Computed values

## pyrite-type NiS2
r2SCAN results
energy required to separate the solid into free neutral atoms: 3.95 eV atom⁻¹

## Fe3C-type Pd3Si
r2SCAN+rVV10 results
energy required to separate the solid into free neutral atoms: 5.15 eV atom⁻¹

## In(OH)3 in #148
r2SCAN+rVV10 results
energy required to separate the solid into free neutral atoms: 4.01 eV atom⁻¹

## spinel ZnCo2O4
r2SCAN results
energy required to separate the solid into free neutral atoms: 4.65 eV atom⁻¹

## covellite CuS
r2SCAN results
energy required to separate the solid into free neutral atoms: 3.71 eV atom⁻¹
lab value: cohesive energy 670.2 kJ/mol, or 3.473 eV per atom (standard enthalpy of atomisation at 298 K)

## NbI5 in #2
r2SCAN+rVV10 results
energy required to separate the solid into free neutral atoms: 2.87 eV atom⁻¹

## LuAu2 in I4/mmm, on the r2SCAN structure
RPA results
energy required to separate the solid into free neutral atoms: 4.37 eV atom⁻¹

## full-Heusler Ru2TiGe
r2SCAN+rVV10 results
energy required to separate the solid into free neutral atoms: 6.37 eV atom⁻¹

## Sc5Pb3 in P63/mcm
r2SCAN results
energy required to separate the solid into free neutral atoms: 4.17 eV atom⁻¹

## α-LiBO2
r2SCAN results
energy required to separate the solid into free neutral atoms: 5.91 eV atom⁻¹

## La3LuSe6 in #58
r2SCAN+rVV10 results
energy required to separate the solid into free neutral atoms: 5.66 eV atom⁻¹

## Co2VGa in #225
r2SCAN+rVV10 results
energy required to separate the solid into free neutral atoms: 4.82 eV atom⁻¹